{"compound": "trigonal IrGe4", "space_group": "P3121", "system": "Cd at the Ge position (site 2 of 3), 1 in 24", "method": "r²SCAN", "lattice constant a [Å]": 6.249, "lattice constant c [Å]": 7.852, "mean distance from the doped site to its 4 nearest neighbours [Å]": 2.737, "change in volume per atom [%]": 1.270}
{"compound": "rhombohedral Pb3SnS4(10-10) surface", "space_group": "R-3m", "system": "3.6 Å film", "method": "HSE06", "ionization energy [eV]": 4.84}
{"compound": "tetragonal Ba4PtPd2", "space_group": "I-42d", "system": "neutral vacant Pt site, 28-atom cell", "method": "r²SCAN", "mean outward shift of the defect site's first shell of neighbours [Å]": 0.109, "largest shift of a host atom [Å]": 0.157}
{"compound": "orthorhombic BaCa2Ni3Sn3Ge6", "space_group": "Fmm2", "method": "SevenNet-l3i5 (machine-learned potential)", "bulk modulus [GPa]": 67}
{"compound": "monoclinic Y2Se3", "space_group": "C2/m", "system": "neutral vacant Y site (site 3 of 3), 30-atom cell", "method": "r2SCAN+D3(BJ)-ATM", "net spin moment of the cell [μB]": 1, "largest spin moment on one atom [μB]": 0.496}
{"compound": "IrGe2", "space_group": "C2/m", "system": "neutral Ge vacancy (site 2 of 3), 36-atom cell", "method": "r²SCAN", "remark": "doubtful", "density of states within about 0.4 eV of the Fermi level [states/eV per atom]": 0.359}
{"compound": "hexagonal CaPd2Sn(10-10) surface", "space_group": "P63/mmc", "system": "3.9 Å film", "method": "HSE12", "remark": "doubtful: it includes the strain energy of another functional's geometry", "surface energy [J/m2]": 1.20}
{"compound": "trigonal MnIr3Al2(10-10) surface", "space_group": "P-3m1", "system": "14.7 Å film", "method": "PBEsol", "calculated band gap [eV]": 0.00}
{"compound": "rhombohedral Mg4Zn3", "space_group": "R-3", "system": "neutral vacant Zn site, 28-atom cell", "method": "LDA", "density of states within about 0.4 eV of the Fermi level [states/eV per atom]": 0.300}
{"compound": "orthorhombic La3Au2", "space_group": "Fmmm", "method": "MACE-MPA-0 (machine-learned potential)", "elastic constant C44 [GPa]": 18.15, "Poisson's ratio (Hill average)": 0.331, "longitudinal speed of sound in a polycrystal [km/s]": 2.779, "transverse speed of sound in a polycrystal [km/s]": 1.398, "elastic Debye temperature [K]": 151.9}
{"compound": "orthorhombic WSeTe", "space_group": "Pmmn", "system": "As at the Se position, 1 in 8", "method": "SevenNet-0 (machine-learned potential)", "remark": "doubtful: it includes the strain energy of another functional's geometry", "substitution energy [eV]": 0.71}
{"compound": "In3Ga3SeTe5", "space_group": "Cm", "system": "sheet, 2 layers", "method": "HSE06+D3", "remark": "doubtful", "electron affinity [eV]": 3.51}